Simulation summary

NaCaCO3F in P-6m2
functional: SevenNet-0 (machine-learned potential)
lowest optical phonon at the zone centre (negative if imaginary): -72.89 cm⁻¹

barium calcium lanthanum antimonide (Ba2CaLaSb2) in P-4m2, on the lattice of Ba2CaScSb2
functional: HSE06
lowest optical phonon at the zone centre (negative if imaginary): -92.37 cm⁻¹

Zr2As2S in I4/mmm
functional: PET-MAD-S 1.6 (machine-learned potential)
lowest optical phonon at the zone centre (negative if imaginary): 74.24 cm⁻¹

ordered In0.6Al0.4As in R3m, at 1 GPa
functional: SevenNet-l3i5+D3(BJ) (machine-learned potential)
lowest optical phonon at the zone centre (negative if imaginary): 31.80 cm⁻¹

intermetallic RhIrNi2Al4 in Pmm2
functional: MACE-MPA-0 (machine-learned potential)
lowest optical phonon at the zone centre (negative if imaginary): 81.07 cm⁻¹

intermetallic ZrCoZn in Cmcm, -0.8% uniaxial strain along [001]
functional: r²SCAN
lowest optical phonon at the zone centre (negative if imaginary): 132.6 cm⁻¹

intermetallic Mg2AuIn in Cmmm
functional: LDA
lowest optical phonon at the zone centre (negative if imaginary): -26.25 cm⁻¹

ordered In0.25Al0.75Se in P6_3mc
functional: HSE06+D3(BJ)
lowest optical phonon at the zone centre (negative if imaginary): 14.75 cm⁻¹

LaFe2SiP in I4mm
functional: PBEsol
lowest optical phonon at the zone centre (negative if imaginary): 151.6 cm⁻¹

InAl3P3Sb in Amm2, on the lattice of GaAl3P3Sb
functional: r²SCAN
lowest optical phonon at the zone centre (negative if imaginary): 10.86 cm⁻¹

L12 PtPd3 in Pm-3m, -3% biaxial strain in the (001) plane, other dimensions held
functional: r²SCAN
lowest optical phonon at the zone centre (negative if imaginary): 147.9 cm⁻¹

Sc2RuAl in P4/mmm, at 1.5 GPa
functional: PBEsol
lowest optical phonon at the zone centre (negative if imaginary): 165.0 cm⁻¹